First-principles data

MACE-MPA-0 (machine-learned potential) run on ordered Sn₀.₅Ge₀.₅Te [No. 8] finished: lowest optical phonon at the zone centre (negative if imaginary) = 67.08 cm⁻¹
PBE run on CuPt-ordered InGaSb2 [R3m] finished: lowest optical phonon at the zone centre (negative if imaginary) = 35.95 cm⁻¹
MACE-MPA-0 (machine-learned potential) run on MgIn2SnO6 [P-6m2] finished: lowest optical phonon at the zone centre (negative if imaginary) = -26.85 cm⁻¹
PBE run on SnSi4C5 [P3m1] finished: lowest optical phonon at the zone centre (negative if imaginary) = 101.2 cm⁻¹
PBEsol run on rutile-type tungsten dioxide finished: lowest optical phonon at the zone centre (negative if imaginary) = 135.9 cm⁻¹
PBEsol run on ordered Mg₀.₅Zn₀.₅Te [No. 156] finished: lowest optical phonon at the zone centre (negative if imaginary) = 36.57 cm⁻¹
PBE run on cadmium orthosilicate [No. 139] finished: lowest optical phonon at the zone centre (negative if imaginary) = 93.52 cm⁻¹, mean electronic relative permittivity = 5.084
r2SCAN run on MoSi2-type AlAu2 [I4/mmm], on the lattice of MnAu2 finished: lowest optical phonon at the zone centre (negative if imaginary) = 82.71 cm⁻¹
PBEsol run on potassium hexafluorogermanate [No. 164] (remark: doubtful) finished: lowest optical phonon at the zone centre (negative if imaginary) = 80.57 cm⁻¹
r2SCAN run on YInN₂ [No. 164] finished: lowest optical phonon at the zone centre (negative if imaginary) = 63.79 cm⁻¹
MACE-MPA-0 (machine-learned potential) run on MoReB2 [I41md] finished: lowest optical phonon at the zone centre (negative if imaginary) = 90.10 cm⁻¹
WC run on WO3 [Pm-3m], -3% uniaxial strain along [110] finished: lowest optical phonon at the zone centre (negative if imaginary) = -286.9 cm⁻¹
MACE-MPA-0 (machine-learned potential) run on Ba2Sr2Sn3Si5 [Cm] finished: lowest optical phonon at the zone centre (negative if imaginary) = 34.90 cm⁻¹
r2SCAN run on MgCd₂SSe₂ [No. 164], with the lattice vectors of MgPb₂SSe₂ finished: lowest optical phonon at the zone centre (negative if imaginary) = -102.5 cm⁻¹
SevenNet-l3i5 (machine-learned potential) run on Ba₅OSe₄ [No. 139] finished: lowest optical phonon at the zone centre (negative if imaginary) = -144.4 cm⁻¹
PET-OMat-S (machine-learned potential) run on Heusler MnNi2Ge [Fm-3m] finished: lowest optical phonon at the zone centre (negative if imaginary) = 138.2 cm⁻¹